Simulation summary

Task: estimate the rev-vdW-DF2 result for the reaction CH3C(CH2)CHC(CH3)CH2O* + O* → CH3C(CH)CHC(CH3)CH2O* + OH* on Ru(10-11).
Answer: r(C···H) of the scissile bond in the transition structure 1.49 Å, r(H···O) of the newly forming bond in the transition structure 1.35 Å, magnitude of the imaginary frequency at the transition state in the rigid-slab approximation 1627 cm⁻¹, net QTAIM charge on the adsorbate in the transition state -1.65 e and ZPE correction to the forward barrier -0.14 eV